DFT results

Q: What does PBEsol give for Cd3HgZn2Te3Se3 (Cm) (remark: doubtful: the gap is so narrow that the bands may be inverted)?
A: The effective mass of electrons is 0.04 m₀.

Q: What does r2SCAN give for CsAgTe (cesium silver telluride) (#187)?
A: The effective mass of electrons is 0.11 m₀.

Task: estimate the AK13 result for AuBS2 (P21) (remark: doubtful).
Answer: effective mass of electrons 0.85 m₀

Task: estimate the AM05 result for Sc₂ZnO₄ (scandium zinc oxide) (#160).
Answer: effective mass of electrons 0.80 m₀

Q: What does r2SCAN give for Na2MgI4 (I4/mmm)?
A: The effective mass of electrons is 0.49 m₀.

Task: estimate the MS1 result for AlInGaBAs₄ (#6).
Answer: effective mass of electrons 0.20 m₀

Q: What does SCAN give for ScInO₃ (scandium indium oxide) (#148)?
A: The effective mass of electrons is 0.45 m₀.

Q: What does PBEsol give for Na₂LiMoF₆ (sodium lithium molybdenum fluoride) (#225)?
A: The effective mass of electrons is 0.59 m₀.

Task: estimate the r²SCAN-L result for Mg₂CdZnTe₄ (magnesium cadmium zinc telluride) (#38).
Answer: effective mass of electrons 0.17 m₀

Q: What does TASK give for Na2LiRhH6 (P-3m1)?
A: The effective mass of electrons is 0.61 m₀.

Q: What does r2SCAN give for HgZn₂S₃ (mercury zinc sulfide) (#160)?
A: The effective mass of electrons is 0.14 m₀.

Task: estimate the r2SCAN result for GaAlBAs3 (C2221).
Answer: effective mass of electrons 0.32 m₀

Q: What does LDA give for Ba₃SSe₂ (#71) (remark: doubtful)?
A: The effective mass of electrons is 0.39 m₀.

Q: What does r2SCAN give for Mg₂Sc₃AlO₈ (magnesium scandium aluminum oxide) (#166)?
A: The effective mass of electrons is 1.06 m₀.

Q: What does rVV10 give for ScClI2 (C2/m) (remark: doubtful)?
A: The effective mass of electrons is 1.39 m₀.

Task: estimate the r²SCAN+D3(BJ)-ATM result for Na₂YBiTe₃Se (#6) (remark: doubtful).
Answer: effective mass of electrons 0.23 m₀

Q: What does PBEsol+SOC give for KAgSnCl₆ (potassium silver tin chloride) (#149)?
A: The effective mass of electrons is 0.86 m₀.

Task: estimate the r2SCAN result for Sr3BiBr3 (Pm-3m).
Answer: effective mass of electrons 0.40 m₀

Q: What does vdW-DF2 give for MgCdZn₂O₄ (magnesium cadmium zinc oxide) (#65)?
A: The effective mass of electrons is 0.16 m₀.

Q: What does r2SCAN give for HfTeH₂ (#107)?
A: The effective mass of electrons is 0.41 m₀.

Task: estimate the MS-B86bl result for Cd₂Zn₄SeS₅ (#1).
Answer: effective mass of electrons 0.16 m₀

Task: estimate the r2SCAN result for Li₃SbSe₂Te₂ (#35).
Answer: effective mass of electrons 0.48 m₀

Q: What does r²SCAN+SOC give for LuRhF₆ (lutetium rhodium fluoride) (#148) (remark: doubtful)?
A: The effective mass of electrons is 1.92 m₀.

Q: What does OFR2 give for ordered In₀.₂Al₀.₈Sb (#8) (remark: doubtful)?
A: The effective mass of electrons is 0.24 m₀.